Crystal; System; Theory; Remark; Harmonic wavenumber (intensity-weighted mean) [cm-1]; Harmonic wavenumber with D in place of H [cm-1]
α-cristobalite SiO2(101) with 4.9 single silanols per nm²; "band of the skeletal bend at CH bonded to two C and Hf (the lower in wavenumber of 2 such; 2 modes per cell) at the reacting site after the step O-Hf(C5H5)(NMe2)(OH)* + H2O → O-Hf(C5H5)(OH)2* + HNMe2 (earlier: HfCp(NMe2)3 binds at O-H and loses NMe2 as HNMe2, then H2O replaces the grafted group's NMe2 with OH, releasing HNMe2), 1.6 nm² cell"; r2SCAN+rVV10; "such values missed their lab check in r2SCAN+rVV10; the product may have lower forms"; 631; 551